First-principles data

crystal	symmetry	method	bulk modulus B_0 [GPa]
Ag2GeSTe2	Cmc21	DFT-PBEsol	51
W2IrCu	I4/mmm	DFT-PBEsol	300
Ba2SrZn2 intermetallic	P-3m1	DFT-HSE06	14
Ti3Ta2NbMn3Ru3	Cmm2	PET-OMat-S (machine-learned potential)	209
magnesium platinum silicide MgPtSi	F-43m	DFT (LDA)	125
Co2RuGeSi2	P4mm	DFT-HSE06	218
PdCu7 intermetallic	Fm-3m	DFT-PBEsol	173
AgNaGe2H6	Pm	PET-OMat-S (machine-learned potential)	11